First-principles data

| Crystal | Symmetry | Functional | Remark | RbLaSn2O6–KLaSn2O6 mixing energy (P4/mmm endmembers as reference) [meV atom⁻¹] |
|---|---|---|---|---|
| KRbLa2Sn4O12 | I4/mmm | vdW-DF | doubtful: it includes the strain energy of another functional's geometry | 0.372 |